Task: estimate the SCAN result for Ag4SiGeTe6 in #8 (remark: doubtful: it includes the strain energy of another functional's geometry).
Answer: mixing energy relative to Ag2SiTe3 and Ag2GeTe3 in the Cmc21 structure -0.239 meV atom⁻¹